Simulation summary

When NEt3 adsorbed on TiN(111), with a full layer of O in the places of the next N (coverage 1.08 per nm², intact) is calculated with vdW-DF2 (remark: an idealized termination; a bond of the surface opens), the shortest bond from adsorbate N to surface Ti is 2.20 Å.